Calculated properties

* Ru4IrNi3 (space group Fmm2): PBE DOS near E_F (about ±0.2 eV) 1.267 states/eV per atom